Task: estimate the r²SCAN ΔSCF result for the (B_{Si} + Be_{Si}) complex in 4H-SiC (4H polytype, charge -1, on the Si site with 4 C at 1.89 to 1.90 Å, atom: B with 4 C at 1.61 to 1.96 Å, part of the defect) (remark: such values missed their lab check, which had only other elements).
Answer: B 1s core-level binding energy shift relative to substitutional B on the Si site in charge state -1 0.14 eV, B 1s initial-state CLS vs. B_Si (q = -1) 0.09 eV and final-state contribution to the B 1s core-level shift relative to B on the Si site in charge state -1 0.05 eV

Q: What does HSE06 ΔSCF on r²SCAN geometries give for the (B_{N} + Mg_{B}) complex in h-BN (No. 194) (at the measured lattice, charge +3, atom: B with 3 N at 1.47 to 1.55 Å, part of the defect) (remark: such values missed their lab check, which had only other elements)?
A: The B 1s core-level binding energy shift from the defect-free crystal is 4.71 eV.

Q: What does RPBE ΔSCF on r²SCAN+rVV10 geometries give for a B atom (in B2H5; bonded to 4 H and B) of the adsorbed product of the step B2H6 → H* + B2H5* (B2H6 dissociates at its B-H bond) on adsorbate-free Al(111) (surface concentration Γ = 0.91 nm⁻²) (remark: not checked against measurements; the product may have lower forms)?
A: The B 1s binding energy shift with respect to B bound to 4 H and another B in gaseous B2H6 (adsorbate-free surface's work function added) is -3.36 eV.

Task: estimate the PBEsol ΔSCF on r²SCAN+rVV10 geometries result for a B atom (bonded to 3 Cl, and to O of the surface) of intact adsorbed BCl3 on non-crystalline Si2N2O with 1.7 NH2, 3.4 OH and 3.4 NH terminations per nm² (surface concentration Γ = 0.85 nm⁻²) (remark: not checked against measurements; one small patch, and a learned potential made the glass; the surface is metastable, as it has a lower form; a bond of the surface opens).
Answer: B 1s binding energy shift relative to B bonded to 3 Cl in gas-phase BCl3 -2.81 eV